Simulation summary

crystal & symmetry & functional & refractive index in r2SCAN & birefringence in r2SCAN \\
\hline
ordered AgTa$_{0.5}$Nb$_{0.5}$O$_3$ & #146 & r2SCAN, on the structure from HSE06, of the electrons alone, at long wavelengths & 2.425 & 0.074 \\
ordered In$_{0.3}$Ga$_{0.2}$Al$_{0.5}$Sb$_{0.8}$As$_{0.2}$ & #1 & r2SCAN, on the structure from r2SCAN, of the electrons alone, at long wavelengths & 3.448 & 0.039 \\
triclinic NaAsP₂O₇ & No. 1 & r2SCAN, on the structure from r2SCAN, of the electrons alone, at long wavelengths & 1.724 & 0.092 \\
LiBO2 & P21 & r2SCAN, on the structure from r2SCAN, of the electrons alone, at long wavelengths & 1.574 & 0.136 \\